1. GaB2P3 [P3m1], neutral vacancy on the phosphorus sublattice (V_P) (site 5 of 6), pure-element reservoirs, 48-atom supercell: PET-OMAD-S (machine-learned potential) ΔE_f 3.1 eV
2. ordered Al0.75In0.25O [Amm2]: r²SCAN hole eff. mass (directional harmonic avg.) 0.979 m_e
3. Mg5Hf3 intermetallic [P4/mmm], (110) surface, 8.8 Å thick layer: MS0 workfunction 3.7 eV
4. Mg5Sn2 intermetallic [Ibam]: r²SCAN a-axis lattice constant 7.327 Å, unit-cell parameter b 14.06 Å, c-axis length 6.269 Å, density ρ 3.692 g/cm3, mean nearest-neighbour (NN) spacing 2.966 Å, shortest interatomic distance 2.947 Å
5. In4SbTe3 [I4/mmm]: r²SCAN+SOC (remark: doubtful: it includes the strain energy of another functional's geometry) E_form -0.3 eV/atom
6. Mn3FeNi12 intermetallic [Cmmm], neutral vacancy on the nickel sublattice (V_Ni) (site 3 of 5), 32-atom supercell: PBEsol electronic DOS in a window of about ±0.4 eV centered on the Fermi energy 1.048 states/eV per atom, spin polarization near the Fermi level 4.15 %, net spin magnetisation per cell 37.36 μB, largest atomic spin magnetic moment 3.237 μB
7. Mo2Co3Si4 [Imm2]: PBEsol+DMFT largest screened d-shell local moment in the paramagnetic phase 0.167 μB, maximum short-time (τ = 0) d-shell moment 1.765 μB, mass enhancement factor 1.182
8. barium lead iodide BaPb2I6 [R-3m], neutral vacancy on the iodine sublattice (V_I) (site 3 of 3), 36-atom supercell: rVV10 average nearest-neighbor outward relaxation at the defect site -0.121 Å, greatest distance moved by any host atom 1.066 Å